First-principles data

BeZnTe₂ (beryllium zinc telluride) [Cm] by PBEsol => density 5.500 g/cm³, mean distance to the nearest neighbour 2.485 Å
NaLiZnTe₂ (sodium lithium zinc telluride) [P3m1] by HSE06 => energy of formation -0.91 eV/atom
Zn₃S₂Se [P4̄m2] by B3LYP => theoretical smallest direct gap 3.130 eV, median energy of the optical transitions 7.379 eV
intermetallic Ta₂WCo₉ [R3m] by PBEsol => energy of formation -0.23 eV/atom